rearranged form of amorphous InGaZnO4 with OH, then modified (added HF: 6.9 per nm²), recoil ejection of GaF2 from the surface, kick along the outward normal to the group GaF2 as a whole, which has 2 Ga-O bonds to the surface and whose Ga lies 1.08 Å below the highest atom, 1.16 nm² cell at 0 K, one trajectory after a recoil of 11.92 eV
functional: r2SCAN molecular dynamics
remark: a learned potential made the glass
magnetic moment within the GaF2's atomic spheres (at 151.3 fs): 0.57 μB

ordered inverse spinel SnZn₂O₄ [P4₁22, No. 91], substitutional As on the Zn site, lattice site of multiplicity 4 and Wyckoff letter a, bonded to 6 O, bond lengths averaging 2.13 Å
functional: DFT (r2SCAN)
Bader charge of the As atom (defect charge +3): 2.81 e
Bader charge of the As atom (defect charge +1): 1.73 e

MgO [Fm-3m], F on O's site next to Ti on Mg's site, charge +1, spin 1, about C4v symmetry, nucleus: F with 5 Mg at 2.10 to 2.22 Å and 1 Ti at 2.24 Å, part of the defect, 2.24 Å from the atom with the most spin
functional: hybrid DFT (HSE06)
remark: in a test radical the isotropic part was over 25% off the all-electron value
principal ¹⁹F hyperfine value (smallest in size): 12.2 MHz
principal ¹⁹F hyperfine value (middle in size): 12.2 MHz
principal ¹⁹F hyperfine value (largest in size): -16.3 MHz
core-polarization part of the isotropic ¹⁹F hyperfine coupling: -8.82 MHz

amorphous In-Zn oxide (In:Zn = 1:2), O atom (bonded to 1 In and 3 Zn; 2.64 Å from the defect) at an O vacancy holding one H (charge -1; as H on metal; the missing O was bonded to 4 Zn; nearest metals Zn at 1.7 Å, Zn at 1.8 Å, Zn at 2.3 Å, Zn at 3.2 Å and Zn at 3.4 Å)
functional: DFT (r2SCAN)
remark: such values missed their lab check; a learned potential made the glass; it may ionize in a larger cell; metals trap two of the electrons, and in HSE06 such forms are almost never as stable as charge +1; includes a lasting rearrangement of the glass
quadrupole coupling C_Q of ¹⁷O: 3.93 MHz
field-gradient asymmetry η: 0.85

ceria (CeO₂) [Fm3̄m, No. 225], substitutional Ca on the Ce site
functional: r2SCAN with HSE06 band edges
remark: such peaks were too low in GaN
emission peak if radiative (electron capture at charge +1): 1.79 eV

monoclinic ZrO₂, pair made of substitutional Y on the Zr site and substitutional Mg on the Zr site, lowest formation energy configuration for each q
functional: hybrid DFT (HSE06)
remark: the supercell may bias an open shell's anisotropy; not checked against measurements
change in formation energy at a hydrostatic volume change of -1.5% (charge 0): 118 meV
change in formation energy at a hydrostatic volume change of +1.5% (charge 0): -101 meV
change in formation energy at -2% biaxial strain in the (001) plane (charge 0): 124 meV
change in formation energy at +2% biaxial strain in the (001) plane (charge 0): -217 meV
change in formation energy at -1% strain under uniaxial stress along [100] (charge 0): 68 meV
change in formation energy at +1% strain under uniaxial stress along [100] (charge 0): -66 meV

In₂O₃ with an amorphous structure, In atom (neighbours O at 2.10, 2.12, 2.16 and 2.21 Å; H at 1.90 Å; nearest metal In at 3.28 Å; 1.9 Å from the defect) at interstitial H (charge -1; as H on metal; nearest metals In at 1.9 Å, In at 2.0 Å, In at 2.8 Å, In at 3.0 Å and In at 3.3 Å)
functional: LAK ΔSCF on r2SCAN geometries
remark: not checked against measurements; a learned potential made the glass; usually not the lowest form at this charge; without the cell's charged background, about 0.2 eV higher per unit of positive charge
core-level In 3d binding-energy shift (relative to its element's mean in the defect-free film): -0.34 eV

amorphous Hf2Si2O5N2, reaction Si-O + HCl → Si-Cl + H-O of one molecule with one Si-O bond, at one 1.62 Å bond picked as typical, with the attacked Si bonded to 4 O, and the leaving O to 1 Si and 2 Hf at angles of 125° and 126° to the bond
functional: r2SCAN+rVV10
remark: a learned potential made the glass; other bonds change too; the molecule falls apart with no barrier; the attacked bond doesn't fully break
zero-point correction to the reaction energy (from the free gas and the empty glass): 0.14 eV